First-principles data

Crystal  Space group  Case  Theory  Result
SnS$_2$  -  2D form, -2.4% biaxial strain in its plane  r²SCAN  E$_{vac}$ − E$_{CBM}$ 5.0 eV
Sr$_2$IrO$_4$  P2/m, no. 10  -  r²SCAN  crystal density 6.085 g/cm^3; mean nearest-neighbour distance 2.149 Å; lattice constant a 5.906 Å; unit cell dimension b 3.336 Å; lattice parameter c 5.976 Å; interaxial angle β in the conventional cell 90.30 deg
Hf1 O6 Ru1 Sr2  C2/m  10 GPa  r²SCAN  net magnetic moment μ 0.2 Bohr magnetons per atom
MgMnCoPt  P-42m, no. 111  -  r²SCAN  lattice constant a 6.054 Å; lattice parameter c 6.173 Å; crystal density 9.782 g/cm^3; mean nearest-neighbour distance 2.597 Å; min. Mn–1NN distance 2.547 Å; maximum distance from Mn to its first-shell neighbors 3.241 Å
Ta$_2$Mn$_3$Au  P6$_3$/mmc, no. 194  -  GGA-PBEsol  crystal density 14.61 g/cm^3; mean nearest-neighbour distance 2.461 Å; lattice constant a 4.809 Å; lattice parameter c 8.217 Å; average Ta-site bond length (16 nearest neighbors) 2.887 Å
Co7Ge  Fm-3m  -  r²SCAN  atomic volume 11 Å3/atom
kesterite-type Cu$_2$ZnSnS$_4$  -  -  revM06  calculated minimum vertical band gap 3.186 eV
Ni$_3$Ag$_2$IrCu$_9$  Cm, no. 8  -  HISS  net magnetic moment μ 0.2 Bohr magnetons per atom